{"compound": "Cu₃Au", "space_group": "Fm3̄m", "method": "GGA-PBEsol", "mass per unit volume [g/cc]": 12.48, "average nearest-neighbor distance ⟨d_NN⟩ [Å]": 2.558, "unit-cell edge length a [Å]": 5.909, "average nearest-neighbor distance at the 8-coordinate Cu site [Å]": 2.558}